Simulation summary

DFT-PBEsol gives indium gallium aluminum phosphide (InGaAlP₃) [#156] (+1.6% uniaxial deformation along [0001]) an average strain perpendicular to the loading direction of -0.347 %.